Computed values

Within r2SCAN meta-GGA, Cu₆In in R3̄, no. 148 is found to have a total magnetic moment per atom of 0.00 μB/atom.

Ag₂S in Cmcm, no. 63 was studied in r2SCAN meta-GGA, where its total magnetic moment per atom equals 0.00 μB/atom.